Simulation summary

At the r2SCAN level, V_Sb at the Sb core of the 30° Shockley partial dislocation in aluminum antimonide (F-43m, #216) (Burgers vector 1/6⟨112⟩, line along ⟨110⟩, glide plane (111), core structure: glide set, with its core atoms paired along the line, one defect per 17.5 Å of line) shows a separation between the most favourable binding site and the centre of the dislocation core in charge state -1 of 1.1 angstrom and an excess Voronoi volume, in the undecorated dislocation core, of the lowest-energy site for defect charge -1 of 7.6 %.

At the r2SCAN level, the Al vacancy at the perfect basal screw dislocation in AlN (P63mc) (Burgers vector 1/3⟨11-20⟩, line along ⟨11-20⟩, core structure: shuffle set, in the middle of a six-membered ring, one defect per 12.4 Å of line) shows a separation between the most favourable binding site and the centre of the dislocation core in charge state -1 of 1.4 angstrom.